Computed values

Calculations on the reaction Co(acac)2(g) + 9/5 SiH4(g) → Co(s) + 9/5 SiH3OC(CH3)(CHC(CH3)(O))(g) + 1/5 CO2(g) + 4/5 CH4(g) (acac: acetylacetonate) with r2SCAN+rVV10//rev-vdW-DF2 (remark: this method missed its lab check, putting depositions too far uphill) yield an electronic reaction energy of -1.41 eV, a reaction free energy with each gas at 1 bar (200 °C) of -1.44 eV, a reaction free energy with each gas at 1 bar (300 °C) of -1.48 eV and a reaction free energy with each gas at 1 bar (400 °C) of -1.51 eV.

Calculations on the reaction 2 Ni(s) + O2(g) → 2 NiO(s) with RPBE//rev-vdW-DF2 (remark: not checked against measurements) yield an electronic reaction energy of -2.08 eV, a reaction free energy with each gas at 1 bar (200 °C) of -1.22 eV, a reaction free energy with each gas at 1 bar (300 °C) of -1.05 eV and a reaction free energy with each gas at 1 bar (400 °C) of -0.88 eV.

Calculations on the reaction Ni(CH2CHCH2)2(g) + 3 [Al(CH3)2Cl]2(g) + 5/2 H2(g) → NiAl(s) + 2 Al(CH2CHCH2)(CH3)2(g) + 3 Al(CH3)Cl2(g) + 5 CH4(g) with rev-vdW-DF2 (remark: this method missed its lab check, putting depositions too far uphill) yield an electronic reaction energy of -1.04 eV, a reaction free energy with each gas at 1 bar (200 °C) of -3.29 eV, a reaction free energy with each gas at 1 bar (300 °C) of -3.81 eV and a reaction free energy with each gas at 1 bar (400 °C) of -4.30 eV.

With optB88-vdW//rev-vdW-DF2, we obtain for the reaction of gaseous TiI4 with 4 SiH2Cl2(g) to give solid TiSi2, 2 SiI2(g) and 8 HCl(g) (remark: this method missed its lab check, putting depositions too far uphill) an electronic reaction energy of 9.39 eV, a reaction free energy with each gas at 1 bar (200 °C) of 6.05 eV, a reaction free energy with each gas at 1 bar (300 °C) of 5.40 eV and a reaction free energy with each gas at 1 bar (400 °C) of 4.75 eV.

With r2SCAN+rVV10//rev-vdW-DF2, we obtain for the reaction Ru(acac)2(CO)2(g) + 3/2 HCHO(g) → Ru(s) + 3 C2H2(g) + 15/2 CO(g) + 11/2 H2(g) (acac: acetylacetonate) (remark: this method missed its lab check, putting depositions too far uphill) an electronic reaction energy of 17.64 eV, a reaction free energy with each gas at 1 bar (200 °C) of 6.48 eV, a reaction free energy with each gas at 1 bar (300 °C) of 4.53 eV and a reaction free energy with each gas at 1 bar (400 °C) of 2.57 eV.

Calculations on the reaction 3 Al(CH3CH(CH2)CH3)3(g) + Cu(acac)2(g) → CuAl(s) + 2 Al(CH3CH(CH2)CH3)2(acac)(g) + 5 CH3C(CH2)CH3(g) + 5/2 H2(g) (acac: acetylacetonate) with rev-vdW-DF2 (remark: this method missed its lab check, putting depositions too far uphill) yield an electronic reaction energy of -2.16 eV, a reaction free energy with each gas at 1 bar (200 °C) of -6.48 eV, a reaction free energy with each gas at 1 bar (300 °C) of -7.24 eV and a reaction free energy with each gas at 1 bar (400 °C) of -8.00 eV.

Calculations on the reaction Rh(CH2CHCH2)(CO)2(g) + 7/2 H2(g) → Rh(s) + 2 CO(g) + 3 CH4(g) with rev-vdW-DF2 (remark: this method missed its lab check, putting depositions too far uphill) yield an electronic reaction energy of -2.17 eV, a reaction free energy with each gas at 1 bar (200 °C) of -2.19 eV, a reaction free energy with each gas at 1 bar (300 °C) of -2.28 eV and a reaction free energy with each gas at 1 bar (400 °C) of -2.36 eV.

Calculations on the reaction 5 MoCl4(g) + 29/3 SiH3CH3(g) → Mo5Si3(s) + 20/3 SiHCl3(g) + 67/6 H2(g) + 29/3 CH3(g) with r2SCAN+rVV10//rev-vdW-DF2 (remark: this method missed its lab check, putting depositions too far uphill) yield an electronic reaction energy of 3.59 eV, a reaction free energy with each gas at 1 bar (200 °C) of -4.51 eV, a reaction free energy with each gas at 1 bar (300 °C) of -5.92 eV and a reaction free energy with each gas at 1 bar (400 °C) of -7.35 eV.